Calculated properties

PBEsol gives the band of the antisymmetric deformation of CH3 bonded to Ga (mixed with the antisymmetric deformation of CH3 bonded to Si; 4 modes per cell) at the reacting site after the step Ga(CH3)3(g) → Ga(CH3)2* + CH3* (at two bonded surface atoms (bare Si and bare Si)) on (110)-oriented silicon with hydrogen surface termination outside the reaction site (1.3 nm² cell) (remark: not checked against measurements; the product may have lower forms; rough, from few k-points) an infrared intensity (per cell, summed over both in-plane directions) of 41 km/mol.
PBEsol gives the band of the Si-O stretch of OH bonded to Mg and Si (one mode per cell) at the reacting site after the step Mg-O-H* + Hf(NMe2)4 → Mg-O-Hf(NMe2)3* + HNMe2 (earlier: MgCp2 binds at O-H and loses Cp as CpH, then H2O replaces the grafted group's Cp with OH, releasing CpH) on α-cristobalite SiO₂(101) surface with 4.9 single silanol groups per nm² (1.6 nm² cell) (remark: not checked against measurements; the product may have lower forms) an infrared intensity (per cell, field normal to the surface) of 60 km/mol.